Calculated properties

formula; symmetry; system; observed; functional; remark; result
Ca4Zr3O10; I4/mmm; -; -; PBEsol; -; ΔE_f -3.2 eV atom⁻¹
Fe₃Co₂Pd; P3̄m1, #164; -; -; revTPSS; -; "density of electronic states g(E) within roughly 0.2 eV on either side of the Fermi level 1.075 states/eV per atom; electron spin polarization in an energy window around E_F -72.77 %; highest spin moment of any atom 2.895 μB"
GeSiC; Ima2, #46; at 3 GPa; -; HSE06; -; density of electronic states g(E) within roughly 0.2 eV on either side of the Fermi level 0.301 states/eV per atom
Ga4AlInN6; Cmmm; +1.6% uniaxial strain along [001]; -; r2SCAN; -; "energy relative to the unstrained structure 1.790 meV per atom; uniaxial stress (tension positive) 3.575 GPa"
AgLi2PSe4; I-42m; -; -; r2SCAN; doubtful; effective mass of electrons 0.50 m0
Pt2Ru2GeSi3; Pm; on the lattice of Pt2Ni2GeSi3; -; LDA; -; density of electronic states g(E) within roughly 0.2 eV on either side of the Fermi level 0.572 states/eV per atom
BaSrGe2Se4; P2/m; on the lattice of BaSrSn2Se4; -; PBEsol; doubtful; directionally averaged hole effective mass (harmonic mean) 0.645 m0
ordered CrCu₂Al₂.₅In₁.₅; C2, #5; -; -; PET-OMat-S (machine-learned potential); -; lowest zone-centre optic mode frequency (negative when imaginary) 19.40 1/cm
Y2Sc2O; P4/mmm; at 4 GPa; -; r2SCAN; -; density of electronic states g(E) within roughly 0.2 eV on either side of the Fermi level 0.984 states/eV per atom
GdScSi; I4/mmm, #139; +4.5% biaxial strain in (001), no Poisson relaxation; -; PBEsol; -; calculated bandgap 0.0 eV
CuAl₂GeO₆; P3̄m1, #164; -; -; r2SCAN+D3(BJ); -; "density of electronic states g(E) within roughly 0.2 eV on either side of the Fermi level 0.331 states/eV per atom; electron spin polarization in an energy window around E_F -94.99 %; highest spin moment of any atom 0.732 μB"
C₆H₆BFO₂; P2₁/c, #14; -; -; HSE06+D3; doubtful: two programs disagree under rVV10; directionally averaged hole effective mass (harmonic mean) 3.419 m0
BaPbHgO₂I₂; Cm, #8; -; -; PBEsol; -; "isotropic aggregate V_S 1.419 km/s; θ_D^el 157.9 K"
SmSF; P4/nmm, #129; at 12 GPa; -; PBEsol; -; net magnetic moment μ 1.7 μB/atom
Nb₄Mo₃Co₂; P3̄m1, #164; -; -; PBEsol+SOC; -; net magnetic moment μ 0.3 μB/atom
W₂NbGe₂; P4/mbm, #127; keeping the Hf₂NbGe₂ lattice; -; LDA; -; density of electronic states g(E) within roughly 0.2 eV on either side of the Fermi level 0.887 states/eV per atom
L12 FePd₃; Pm3̄m, #221; -; saturation moment per atom = 1.06 μB (Cu3Au type, 300 K); r2SCAN-L; -; net magnetic moment μ 1.1 μB/atom
ordered Ba₂Sn₀.₇₅Ge₀.₂₅P₂; P1, #1; biaxially strained by -0.8% in the (001) plane; -; r2SCAN; -; mean atomic volume 31 Å³/atom
Al₄W₅; I4/mmm, #139; -; -; r2SCAN+SOC; -; mean atomic volume 15 Å³/atom
SiC; P3m1; -1% uniaxial strain along [1-100]; unstrained SiC (α, P63mc): density = 3.17 g/cm³ (ceramic, sintered with B and Al additions, about 99% dense); HSE06; -; "lattice constant a 3.050 Å; c 12.57 Å; D_calc 3.267 g/cm^3; average nearest-neighbor distance 1.870 Å; shortest bond length from C to its first coordination sphere 1.870 Å; largest C–ligand distance in the first coordination shell 1.888 Å"
Pt₂Ni₃Ge₄; P3m1, #156; -; -; PBEsol; -; "density of electronic states g(E) within roughly 0.2 eV on either side of the Fermi level 0.471 states/eV per atom; Voigt–Reuss–Hill shear modulus 51.73 GPa; polycrystalline Young's modulus (Hill) 140.6 GPa; elastic modulus C11 225.7 GPa; elastic modulus C12 138.8 GPa; elastic modulus C13 125.1 GPa"
Hg3Zn3Se4Te2; Cm; +1.6% biaxial strain in the (100) plane; -; HSE06; -; "lattice constant a 15.69 Å; lattice parameter b 4.372 Å; c 10.44 Å; D_calc 6.619 g/cm^3; average nearest-neighbor distance 2.573 Å; shortest bond length from Te to its first coordination sphere 2.646 Å"
Sr₂MgSe₃; Immm, #71; -; -; PBEsol; -; mean atomic volume 27 Å³/atom
Ag₅Al₄; Immm, #71; biaxially strained by -1.2% in the (010) plane; -; LAK; -; density of electronic states g(E) within roughly 0.2 eV on either side of the Fermi level 0.315 states/eV per atom